Computed values

* Ti₅Se₄ (space group I4/m): DFT-LDA DOS within ~0.4 eV of E_F 0.793 states/eV per atom
* RuAgO₄(010) surface (space group P1̄), 14.4-Å-thick slab: r2SCAN+D3(BJ)-ATM work function 5.61 eV
* Ba₄PI₅ (space group C2/m): DFT (PBEsol) (remark: doubtful) electron effective mass m* 0.51 m_e
* delafossite LaCuO₂ (space group R3̄m), Nb dopant on a Cu site (Nb_Cu), sublattice concentration 1/8: DFT (PBEsol) (remark: doubtful) computed largest eigenvalue gap in the neighborhood of the Fermi level 0.366 eV
* ordered TiS₀.₅Te₁.₅ (space group Pm): rVV10 bulk modulus B 31 GPa
* HfWTi₂O₈(010) surface (space group Cmmm), 10.0-Å-thick slab: SevenNet-l3i5 (machine-learned potential) γ_surf 0.62 J m⁻²
* CaMg₂ZnN (space group P4/mmm): HSE06 hybrid DFT (remark: doubtful: the cell and its end members may not have kept one structure) enthalpy of mixing ΔH_mix from the Pm3̄m end members Ca₃ZnN and Mg₃ZnN 36.04 meV per atom
* IrSiTe (space group P21/c), (001) surface, 8.7 Å film: HSE06 hybrid DFT (remark: doubtful: it includes the strain energy of another functional's geometry) γ_surf 1.20 J m⁻²